Calculated properties

crystal  space group  functional  remark  result
Ba3P4  No. 43  r2SCAN+rVV10 and r2SCAN  signs depend on the cell's orientation  piezoelectric matrix element d15 (strain-charge form) -1.7 pC/N; piezoelectric matrix element d24 (strain-charge form) 0.0 pC/N; piezoelectric matrix element d31 (strain-charge form) 1.9 pC/N; piezoelectric matrix element d32 (strain-charge form) -0.6 pC/N; piezoelectric matrix element d33 (strain-charge form) 1.8 pC/N
Mg2ZnCrN4  No. 121  r²SCAN  signs depend on the cell's orientation  piezoelectric matrix element d14 (strain-charge form) -7.6 pC/N; piezoelectric matrix element d36 (strain-charge form) -5.4 pC/N
Y3FeAlS7  P63  r2SCAN and HSE06  signs depend on the cell's orientation  piezoelectric matrix element d14 (strain-charge form) 0.3 pC/N; piezoelectric matrix element d15 (strain-charge form) 2.6 pC/N; piezoelectric matrix element d31 (strain-charge form) 2.8 pC/N; piezoelectric matrix element d33 (strain-charge form) -11.0 pC/N
ZnAl2Se3S  No. 1  r²SCAN  signs depend on the cell's orientation  piezoelectric matrix element d21 (strain-charge form) -0.1 pC/N; piezoelectric matrix element d22 (strain-charge form) 0.1 pC/N; piezoelectric matrix element d23 (strain-charge form) 0.2 pC/N; piezoelectric matrix element d24 (strain-charge form) -0.2 pC/N; piezoelectric matrix element d25 (strain-charge form) -2.5 pC/N; piezoelectric matrix element d26 (strain-charge form) -0.1 pC/N
La3NiGaS7  P63  r2SCAN and HSE06  signs depend on the cell's orientation  piezoelectric matrix element d14 (strain-charge form) -1.9 pC/N; piezoelectric matrix element d15 (strain-charge form) 2.5 pC/N; piezoelectric matrix element d31 (strain-charge form) 22.3 pC/N; piezoelectric matrix element d33 (strain-charge form) -60.2 pC/N
Ba4BiPO  No. 107  r2SCAN+rVV10 and r2SCAN  signs depend on the cell's orientation  piezoelectric matrix element d15 (strain-charge form) -2.7 pC/N; piezoelectric matrix element d31 (strain-charge form) -1.6 pC/N; piezoelectric matrix element d33 (strain-charge form) 4.5 pC/N
Ge7Si9  Pm  r²SCAN  signs depend on the cell's orientation  piezoelectric matrix element d11 (strain-charge form) 0.0 pC/N; piezoelectric matrix element d12 (strain-charge form) 0.0 pC/N; piezoelectric matrix element d13 (strain-charge form) 0.0 pC/N; piezoelectric matrix element d15 (strain-charge form) 0.0 pC/N; piezoelectric matrix element d24 (strain-charge form) 0.0 pC/N; piezoelectric matrix element d26 (strain-charge form) 0.0 pC/N
MnInAlS4  No. 82  r2SCAN and HSE06  signs depend on the cell's orientation  piezoelectric matrix element d14 (strain-charge form) 5.7 pC/N; piezoelectric matrix element d15 (strain-charge form) 0.5 pC/N; piezoelectric matrix element d31 (strain-charge form) -2.5 pC/N; piezoelectric matrix element d36 (strain-charge form) 9.6 pC/N